DFT results

YAu2Al in Fm-3m, in the YAu2In lattice by HSE06 → min. optical phonon freq. at Γ (imag. as negative) 50.14 1/cm
Ga3BP4 in P-4m2 by GFN1-xTB (tight binding) → min. optical phonon freq. at Γ (imag. as negative) 74.09 1/cm
Zn3HgW2O8 in P1, [001] axis strained uniaxially by -2.4% by PBEsol → min. optical phonon freq. at Γ (imag. as negative) 34.97 1/cm, mean electronic dielectric constant ε_∞ 7.385, zero-frequency electronic refractive index (directional average) 2.717
Lu2ZnTiO6 in R-3 by HSE06 → min. optical phonon freq. at Γ (imag. as negative) 111.8 1/cm